Simulation summary

a Si dangling bond (backed by three C) with P in place of the Si near the interface of SiO2 on the polar faces of 4H-SiC (model 3) (in the 4H-SiC, 0.7 Å away from interface 1 with SiO2, Si face (0001)) was studied in TASK (remark: one site in one model; the same calculation in HSE06 missed its lab check), where its thermodynamic charge-state transition energy (+1/0) measured from the valence band top of 4H-SiC equals 0.36 eV.